| crystal | space group | theory | remark | calculated energy gap [eV] |
|---|---|---|---|---|
| hafnium carbodiimide (Hf(CN2)2) | Pbcn | DD-r²SCANH with spin-orbit coupling | - | 4.84 |
| rubidium tetrafluoroaluminate (RbAlF4) | Pmmn | HSE | - | 9.58 |
| K2Sn2Se3 | I2_13 | HSE | - | 1.44 |
| Ba4CeTiO8 | Cmmm | HSE | - | 4.18 |
| ZnAl2GeN4 | I-42m | DD-r²SCANH with spin-orbit coupling | - | 4.95 |
| tricalcium aluminate (Ca3Al2O6) | R-3m | HSE | - | 4.71 |
| Bi16FeSn15O56 | P-1 | HSE | - | 1.60 |
| LiGe3SbTe5 | P1 | HSE | - | 0.65 |
| Zn8Ti7RuN16 | P1 | r²SCANh | - | 1.44 |
| Na2O2·8H2O | C2/c | r²SCAN | - | 4.25 |
| AgW2SbO8 | C2/m | HSE | - | 3.26 |
| tetraarsenic triselenide (As4Se3) | Pnma | HSE06+D3 | - | 1.74 |
| Zr3RhN | Cmcm | HSE | - | 0.00 |
| NaHoTe2 | R-3m | HSE | 4f levels left out | 1.80 |
| PbRu15C64O64 | C2/m | HSE | - | 1.28 |
| RbPt2S3 | R-3m | G0W0 with spin-orbit coupling | - | 2.15 |
| CaNb4O6 | P4/mmm | HSE | - | 0.00 |
| BaBS3 | P1 | G0W0 with spin-orbit coupling | - | 3.18 |
| BaSn2P2 | P4_2mc | r²SCAN+rVV10 | - | 1.09 |
| Ba3Te2O9 | P6_3/mmc | G0W0 with spin-orbit coupling | - | 5.34 |
| orthorhombic lanthanum indate | Pnma | G0W0 with spin-orbit coupling | - | 4.69 |
| Ca2Ge3O8 | C2/m | HSE | - | 5.12 |
| NaSrAu2In2 | Pmn21 | r²SCAN | - | 0.00 |
| Ga2GeS | I-42d | HSE06+D3 | - | 1.75 |